| Formula | System | Functional | Remark | Result |
|---|---|---|---|---|
| amorphous In-Ga-Zn oxide (In:Ga:Zn = 1:1:2) | O atom (bonded to 1 In and 3 Zn at 1.87 to 2.18 Å), defect-free, quenched sample 1 | HSE06 on r2SCAN geometries | such values missed their lab check; a learned potential made the glass | C_Q(¹⁷O) -3.29 MHz |
| anatase-type TiO2 with Sn occupying 2 of the Ti sites in 8 formula units | one SQS realization, zero-stress geometry, s.g. C2/m | r2SCAN+rVV10 | not checked against measurements | smallest unit cell dimension 3.806 angstrom; middle value of the three lattice constants 3.825 angstrom; largest of the lattice constants a, b and c 9.826 angstrom; volume per formula unit 35.76 Å3; maximum atomic offset with respect to the ideal structure 0.13 angstrom |